Calculated properties

compound & symmetry & theory & result \\
\hline
ZrAs$_8$O$_{18}$ & C2/c, monoclinic & r2SCAN + spin-orbit coupling & spin-orbit-induced spin splitting in the valence band 0.00 meV; linear-in-k valence-band spin-splitting parameter 0.00 eV Å; conduction band spin-splitting energy 0.00 meV; spin-splitting coefficient α for conduction electrons 0.00 eV Å \\
NHS2O4Cl2 & P21/c & r2SCAN + spin-orbit coupling & spin-orbit-induced spin splitting in the valence band 0.00 meV; linear-in-k valence-band spin-splitting parameter 0.00 eV Å; conduction band spin-splitting energy 0.00 meV; spin-splitting coefficient α for conduction electrons 0.00 eV Å \\
Cd$_2$Na$_2$CsF$_7$ & I4/mmm, tetragonal & r2SCAN + spin-orbit coupling & spin-orbit-induced spin splitting in the valence band 0.00 meV; linear-in-k valence-band spin-splitting parameter 0.00 eV Å; conduction band spin-splitting energy 0.00 meV; spin-splitting coefficient α for conduction electrons 0.00 eV Å \\
ordered In$_{0.5}$Al$_{0.5}$N & Pna2$_1$, orthorhombic & r2SCAN + spin-orbit coupling & spin-orbit-induced spin splitting in the valence band 3 meV; linear-in-k valence-band spin-splitting parameter 0.09 eV Å; conduction band spin-splitting energy 0.00 meV \\
C$_{14}$H$_{15}$NO & P$\bar{1}$, triclinic & r2SCAN + spin-orbit coupling & spin-orbit-induced spin splitting in the valence band 0.00 meV; linear-in-k valence-band spin-splitting parameter 0.00 eV Å; conduction band spin-splitting energy 0.00 meV; spin-splitting coefficient α for conduction electrons 0.00 eV Å \\
C18H10Cl2N2O2 & P-1 & r2SCAN + spin-orbit coupling & spin-orbit-induced spin splitting in the valence band 0.00 meV; linear-in-k valence-band spin-splitting parameter 0.00 eV Å; conduction band spin-splitting energy 0.00 meV; spin-splitting coefficient α for conduction electrons 0.00 eV Å \\
ordered Mg$_{0.25}$Zn$_{0.75}$O & Pmn2$_1$, orthorhombic & r2SCAN + spin-orbit coupling & spin-orbit-induced spin splitting in the valence band 0.00 meV; conduction band spin-splitting energy 0.00 meV \\
Ge$_2$P$_2$Se$_6$ & Pc, monoclinic & r2SCAN + spin-orbit coupling & spin-orbit-induced spin splitting in the valence band 46 meV; linear-in-k valence-band spin-splitting parameter 0.21 eV Å; conduction band spin-splitting energy 25 meV \\